When vacancy-mediated migration of Sn in orthorhombic MoN (Pnma, no. 62) (substituting for Mo, with an Mo vacancy partner, cell setting b < c < a) is calculated with optB86b-vdW on r²SCAN geometries (remark: not checked against measurements; the perfect host can distort, which makes this less sure; a structure wasn't relaxed in its final electronic state), the E<sub>b</sub>(solute–vacancy), with E<sub>b</sub> > 0 for attraction is 1.03 eV.